DFT results

When the SiH3Cl* → SiH3* + Cl* step on Si-terminated NbSi2(10-12) at a CH3O precoverage of 7.8 nm⁻² (1.53 nm² cell) is calculated with harmonic transition-state theory on RPBE//rev-vdW-DF2 (remark: the saddle has no imaginary mode on a rigid slab; the surface itself rearranges; the layer rearranges into a higher form than its reference, and a lower one may exist; the barrier may be too low, as DFT didn't follow the whole path), the log10 of the reactive sticking coefficient at 300 °C, neglecting site blocking by the layer is -31.9.